{"compound": "pristine Mo(110)", "system": "surface Mo atom (bonded to 10 Mo, and to Ge of the adsorbate; level with the adsorbate-free surface's top heavy atom) beside reacted GeCl4 (split into Ge (on Mo) and 4 × Cl (on Mo)), surface coverage 0.89 nm⁻²", "method": "RPBE ΔSCF on r2SCAN+rVV10 geometries", "remark": "its lab check passed, but had no case like this; other products may be lower", "core-level Mo 3d5/2 binding energy (from the Fermi level, calibrated to one measured line) [eV]": 227.62, "core-level Mo 3d5/2 binding-energy shift (relative to the substrate's own line) [eV]": -0.28}
{"compound": "(101) surface of α-cristobalite SiO2 with 4.9 Q³ silanols/nm²", "system": "band of the Si-O stretch of OH bonded to Si and Zn (one mode per cell) at the reacting site before the step Zn-O-H* + HfCl4 → Zn-O-HfCl3* + HCl (earlier: ZnMe2 binds at O-H and loses Me as CH4, then H2O replaces the grafted group's Me with OH, releasing CH4), cell area 1.6 nm²", "method": "DFT-PBEsol", "mean length of the stretching bonds [Å]": 1.670}
{"compound": "gas-phase ion-pair formation e⁻ + Pt(MeCp)Me2(NH2) → Pt(MeCp)Me(NH2)⁺ + CH3⁻ + e⁻", "method": "ωB97M-V//ωB97X-D3(BJ)", "remark": "not checked against measurements", "thermochemical threshold energy at 0 K [eV]": 8.12}
{"compound": "aluminum nitride", "system": "lithium incorporated on the aluminum sublattice paired with yttrium incorporated on the aluminum sublattice, charge -1, spin 1/2, about Cs symmetry, nucleus: N with 3 Al at 1.82 to 1.84 Å and 1 Li at 1.95 Å, 3.08 Å from the atom with the most spin, mean of 2 alike", "method": "r2SCAN on HSE06 geometries", "remark": "in a test radical the isotropic part was over 25% off the all-electron value", "isotropic ¹⁴N hyperfine coupling a [MHz]": 7.63, "axial ¹⁴N hyperfine coupling b (A∥ = a + 2b) [MHz]": 4.25}
{"compound": "ScAl7N8", "space_group": "Cm", "system": "interstitial Ta, an ordered alloy", "method": "DFT-r2SCAN", "Bader charge of the Ta atom (defect charge 0) [e]": 0.47, "Bader charge of the Ta atom (defect charge -1) [e]": 0.12}
{"compound": "indium phosphide", "space_group": "F-43m, #216", "system": "pulled along [100] under a steady isostatic pressure of 4 GPa, otherwise free to deform, stress and strain zeroed after pressurization", "method": "DFT-r2SCAN", "remark": "past the first instability in r2SCAN", "true tensile stress (at 25% tensile strain) [GPa]": 20.2}
{"compound": "amorphous InGaZnO4 of low density (5.24 g/cm³)", "system": "O atom (bonded to 2 In and 2 Zn; to 1 In, 1 Ga and 2 Zn without the defect; 3.17 Å from the defect) at an O vacancy with one H 4.2 Å away (charge -1; as H on metal; the missing O was bonded to 2 In and 1 Zn; the metals nearest to the vacant site are In at 1.6 Å, In at 1.8 Å, Zn at 2.2 Å, Zn at 2.6 Å and In at 3.4 Å)", "method": "DFT-r2SCAN", "remark": "not checked against measurements; a learned potential made the glass; metals trap two of the electrons, and in HSE06 such forms are almost never as stable as charge +1; without the cell's charged background, about 0.2 eV higher per unit of positive charge; with the core hole its sign may differ", "initial-state O 1s binding-energy shift (relative to its element's mean in the defect-free film) [eV]": 0.06, "initial-state O 1s binding-energy shift (relative to the same atom without the defect) [eV]": 0.33}
{"compound": "the reaction Al(Me-amd)(C2H5)2* → Al(C2H5)2* + Me-amd* on Al-terminated NiAl(100)", "system": "Me-amd: N,N'-dimethylacetamidinate", "method": "rev-vdW-DF2", "Al-N distance in the transition state (breaking bond) [Å]": 3.30, "magnitude of the transition state's imaginary frequency (rigid slab) [cm-1]": 92, "net Bader charge on the adsorbate in the transition state [e]": -2.96, "zero-point correction to the forward barrier [eV]": -0.05}
{"compound": "Al3Ni2", "space_group": "P-3m1, #164", "system": "vacancy-assisted osmium migration, replacing aluminum, with an aluminum-site vacancy as its partner", "method": "optB86b-vdW on r2SCAN geometries", "remark": "not checked against measurements; activation energies built on it missed their lab check", "migration barrier (within the (001) plane) [eV]": 1.42, "upper bound on the migration barrier (in all three dimensions) [eV]": 1.49, "top of the highest hop in which the guest moves (above the lowest guest-vacancy pair) [eV]": 1.42}
{"compound": "iridium monosilicide", "space_group": "Pnma, #62", "system": "interstitial beryllium atom", "method": "PBEsol on r2SCAN geometries", "remark": "not checked against measurements", "solution energy (against bulk Be) [eV]": -0.01}
{"compound": "amorphous In-Ga-Zn-O (In:Ga:Zn = 10:1:1)", "system": "In atom (bonded to 5 O; 3.30 Å from the defect) at interstitial H (charge +1; as a hydroxyl; nearest metals In at 2.8 Å, In at 2.9 Å, In at 2.9 Å, In at 3.0 Å and In at 3.0 Å)", "method": "DFT-r2SCAN", "remark": "not checked against measurements; a learned potential made the glass; includes a lasting rearrangement of the glass; without the cell's charged background, about 0.2 eV higher per unit of positive charge; with the core hole its sign may differ", "initial-state In 1s binding-energy shift (relative to its element's mean in the defect-free film) [eV]": 0.22, "initial-state In 1s binding-energy shift (relative to the same atom without the defect) [eV]": -0.18}
{"compound": "gaseous MgMe(NH2)", "system": "name: amido(methyl)magnesium", "method": "binary-encounter-Bethe (BEB) theory on G0W0 levels//ωB97X-D3(BJ)", "remark": "this method missed its lab check", "peak total electron-impact ionization cross section [Å²]": 9.54}